Formula & Case & Functional & Remark & C_Q(¹⁷O) [MHz] \\
\hline
InGaZnO$_4$ (amorphous) & O atom (bonded to 1 In, 1 Ga and 3 Zn; 3.14 Å from the defect) at interstitial H (charge -1; as a hydroxyl; nearest metals Ga at 2.2 Å, Zn at 2.3 Å, Ga at 2.7 Å, Ga at 2.7 Å and In at 3.0 Å) & LAK on r2SCAN geometries & such values missed their lab check; a learned potential made the glass; metals trap two of the electrons, and in HSE06 such forms are almost never as stable as charge +1 & 2.33 \\